DFT results

When Ga2BiLaO6 in P-3m1 is calculated with MACE-MPA-0 (machine-learned potential), the formation energy from the elements is -2.19 eV atom⁻¹.
When Ti3MoAl8 in Amm2 (+0.75% uniaxial strain along [100]) is calculated with PBEsol, the density of states within about 0.4 eV of the Fermi energy is 0.564 states/eV per atom, the strain energy is 0.360 meV atom⁻¹ and the uniaxial stress (tension positive) is 1.198 GPa.
When SnTiS4 in P-3m1 (+2.4% (0001) biaxial strain) is calculated with r2SCAN+rVV10, the calculated Eg (direct) is 0.507 eV.
We ran PBE on SnGe7 in Cm and found that its density of states within about 0.2 eV of the Fermi energy is 0.042 states/eV per atom.
We ran PBEsol on Fe3Ru3La2Si4 in P2/m (ε_[010] = -1.5%, uniaxial) and found that its volume per atom is 15.3 Å³ per atom.
When PtFe6O8 in C2/m is calculated with PBE+U, the largest local spin magnetic moment μ_spin is 3.750 Bohr magnetons.
When Bi4MoFeCa2 in P-4m2 (at p = 6 GPa) is calculated with MS2, the magnetic moment is 0.38 μ_B/atom.
When B7N6P in I-4m2 ((001) biaxial strain, ε∥ = +2.25%, ε⊥ = 0) is calculated with PBEsol, the strain energy is 14.24 meV atom⁻¹ and the average in-plane stress (σxx + σyy)/2 (tensile > 0) is 15.72 GPa.
When wurtzite SiGe in P6_3mc is calculated with GFN1-xTB (tight binding), the volume per atom is 23.2 Å³ per atom.
When rutile TiO2 in P4_2/mnm (-3% (100) biaxial strain) is calculated with PBE (remark: without LO-TO splitting), the top zone-centre optical mode is 787 cm-1. Experimentally, unstrained TiO2 (rutile, P42/mnm) has a highest zone-centre phonon of 826 cm⁻¹ (B2g, highest Raman-active mode).
We ran rSCAN on Hg2SeS in P-4m2 (-3.6% (100) biaxial strain) and found that its strain energy is 17.02 meV atom⁻¹ and its average in-plane stress (σxx + σyy)/2 (tensile > 0) is -2.658 GPa.
When InGaO3 in R32 (ε_[0001] = -0.75%, uniaxial) is calculated with MACE-MPA-0+D3(BJ) (machine-learned potential), the strain energy is 0.388 meV atom⁻¹ and the uniaxial stress (tension positive) is -1.453 GPa.